Computed values

formula & space group & case & functional & remark & result \\
\hline
Mo3SSe3Te2 & P3m1 & - & PBEsol+DMFT & - & largest lasting moment of a d shell in the paramagnet 0.134 μB; largest instantaneous moment of a d shell 1.811 μB; mass enhancement of the quasiparticles 1.127 \\
Mo$_3$N$_2$ & R$\bar{3}$c, no. 167 & - & PBEsol+DMFT & - & largest lasting moment of a d shell in the paramagnet 0.107 μB; largest instantaneous moment of a d shell 1.721 μB; mass enhancement of the quasiparticles 1.126 \\
Co$_3$Ag$_2$Sn & C2/m, no. 12 & - & PBEsol+DMFT & - & largest lasting moment of a d shell in the paramagnet 1.572 μB; largest instantaneous moment of a d shell 1.841 μB \\
W$_2$TiB$_2$ & P4/mbm, no. 127 & - & PBEsol+DMFT & - & largest lasting moment of a d shell in the paramagnet 0.054 μB; largest instantaneous moment of a d shell 1.552 μB; mass enhancement of the quasiparticles 1.045 \\
VZr$_2$Se$_6$ & P$\bar{3}$1m, no. 162 & - & PBEsol+DMFT & - & largest lasting moment of a d shell in the paramagnet 1.307 μB; largest instantaneous moment of a d shell 2.080 μB; mass enhancement of the quasiparticles 2.075 \\
TaVCo$_2$Sb$_2$ & P$\bar{4}$m2, no. 115 & - & PBEsol+DMFT & - & largest lasting moment of a d shell in the paramagnet 2.028 μB; largest instantaneous moment of a d shell 2.623 μB \\
β-TiIr & Pm$\bar{3}$m, no. 221 & - & PBEsol+DMFT & - & largest lasting moment of a d shell in the paramagnet 0.189 μB; largest instantaneous moment of a d shell 1.586 μB; mass enhancement of the quasiparticles 1.110 \\
Ti$_2$AgAl$_3$ & R$\bar{3}$m, no. 166 & - & PBEsol+DMFT & - & largest lasting moment of a d shell in the paramagnet 0.433 μB; largest instantaneous moment of a d shell 1.706 μB; mass enhancement of the quasiparticles 1.351 \\
MnSnTaS$_6$ & P3m1, no. 156 & - & PBEsol+DMFT & - & largest lasting moment of a d shell in the paramagnet 3.041 μB; largest instantaneous moment of a d shell 3.289 μB \\
tetragonal perovskite SrRuO$_3$ & I4/mcm, no. 140 & +1% biaxial strain parallel to (110), zero out-of-plane strain & PBEsol+DMFT & - & largest lasting moment of a d shell in the paramagnet 1.221 μB; largest instantaneous moment of a d shell 1.859 μB; mass enhancement of the quasiparticles 2.602 \\
Mn$_4$Fe$_2$GeSi & P$\bar{4}$m2, no. 115 & pressurized to 16 GPa & PBEsol+DMFT & - & largest lasting moment of a d shell in the paramagnet 2.395 μB; largest instantaneous moment of a d shell 2.811 μB \\
VN$_2$S$_6$ & R3, no. 146 & +0.75% equibiaxial strain in (0001) & PBEsol+DMFT & - & largest lasting moment of a d shell in the paramagnet 0.160 μB; largest instantaneous moment of a d shell 1.784 μB; mass enhancement of the quasiparticles 1.063 \\
ScCo$_2$BSi & I4mm, no. 107 & - & PBEsol+DMFT & - & largest lasting moment of a d shell in the paramagnet 0.077 μB; largest instantaneous moment of a d shell 1.388 μB; mass enhancement of the quasiparticles 1.173 \\
ZrNbCN & P2$_1$/m, no. 11 & - & PBEsol+DMFT & - & largest lasting moment of a d shell in the paramagnet 0.101 μB; largest instantaneous moment of a d shell 1.642 μB; mass enhancement of the quasiparticles 1.060 \\
MoRu2Si & P4/mmm & - & PBEsol+DMFT & - & largest lasting moment of a d shell in the paramagnet 0.100 μB; largest instantaneous moment of a d shell 1.777 μB; mass enhancement of the quasiparticles 1.134 \\
Li$_3$Ti$_3$Ir$_3$SnSi$_2$ & Imm2, no. 44 & - & PBEsol+DMFT & - & largest lasting moment of a d shell in the paramagnet 0.060 μB; largest instantaneous moment of a d shell 1.596 μB \\
Mo$_4$C$_3$Si & Pmm2, no. 25 & - & PBEsol+DMFT & - & largest lasting moment of a d shell in the paramagnet 0.012 μB; largest instantaneous moment of a d shell 1.720 μB; mass enhancement of the quasiparticles 1.072 \\
SrPdAuSi$_2$ & I$\bar{4}$m2, no. 119 & - & PBEsol+DMFT & - & largest lasting moment of a d shell in the paramagnet 0.000 μB; largest instantaneous moment of a d shell 0.676 μB; mass enhancement of the quasiparticles 1.005 \\
Hf3TiC2N2 & P4/mmm & - & PBEsol+DMFT & - & largest lasting moment of a d shell in the paramagnet 0.064 μB; largest instantaneous moment of a d shell 1.501 μB; mass enhancement of the quasiparticles 1.058 \\
Cu2MnI4 & I-42m & on the lattice of Cu2CoI4 & PBEsol+DMFT & - & largest lasting moment of a d shell in the paramagnet 4.841 μB; largest instantaneous moment of a d shell 4.858 μB \\
TiNb$_2$Al & P4$_2$/mmc, no. 131 & - & PBEsol+DMFT & - & largest lasting moment of a d shell in the paramagnet 0.269 μB; largest instantaneous moment of a d shell 1.751 μB; mass enhancement of the quasiparticles 1.183 \\
CaRhP & P6$_3$/mmc, no. 194 & - & PBEsol+DMFT & - & largest lasting moment of a d shell in the paramagnet 0.075 μB; largest instantaneous moment of a d shell 1.115 μB; mass enhancement of the quasiparticles 1.067 \\
NbWB & Cmcm, no. 63 & - & PBEsol+DMFT & - & largest lasting moment of a d shell in the paramagnet 0.070 μB; largest instantaneous moment of a d shell 1.682 μB; mass enhancement of the quasiparticles 1.034 \\
TiN & P$\bar{6}$m2, no. 187 & - & PBEsol+DMFT & - & largest lasting moment of a d shell in the paramagnet 0.219 μB; largest instantaneous moment of a d shell 1.431 μB; mass enhancement of the quasiparticles 1.289 \\
NbMoSeTe$_3$ & P3m1, no. 156 & - & PBEsol+DMFT & - & largest lasting moment of a d shell in the paramagnet 0.300 μB; largest instantaneous moment of a d shell 1.787 μB; mass enhancement of the quasiparticles 1.188 \\
rhombohedral LaFeO3 & R-3c & at 7.5 GPa & PBEsol+DMFT & - & largest lasting moment of a d shell in the paramagnet 4.591 μB; largest instantaneous moment of a d shell 4.628 μB \\
RuTe$_2$ & Pa$\bar{3}$, no. 205 & pressurized to 2 GPa & PBEsol+DMFT & - & largest lasting moment of a d shell in the paramagnet 0.000 μB; largest instantaneous moment of a d shell 1.331 μB \\
NiSn & P6$_3$/mmc, no. 194 & lattice parameters set to PtSn values & PBEsol+DMFT & - & largest lasting moment of a d shell in the paramagnet 0.094 μB; largest instantaneous moment of a d shell 0.996 μB; mass enhancement of the quasiparticles 1.387 \\
Ba3Mn2S6 & I4/mmm & - & PBEsol+DMFT & - & largest lasting moment of a d shell in the paramagnet 3.821 μB; largest instantaneous moment of a d shell 3.963 μB \\
Ba3NiO4 & R-3c & -2.4% uniaxial strain along [11-20] & PBEsol+DMFT & - & largest lasting moment of a d shell in the paramagnet 1.879 μB; largest instantaneous moment of a d shell 1.925 μB \\
Hf$_3$VCN$_3$ & I4mm, no. 107 & - & PBEsol+DMFT & not the ground state & largest lasting moment of a d shell in the paramagnet 2.031 μB; largest instantaneous moment of a d shell 2.478 μB \\
VGa & Cmcm & on the lattice of TaGa & PBEsol+DMFT & - & largest lasting moment of a d shell in the paramagnet 0.485 μB; largest instantaneous moment of a d shell 2.091 μB; mass enhancement of the quasiparticles 1.600 \\